Calculated properties

Formula	Symmetry	Theory	Splitting between the top valence band and the next same-spin band [eV]
KBaNpS$_4$	I4mm	r2SCAN+rVV10	0.38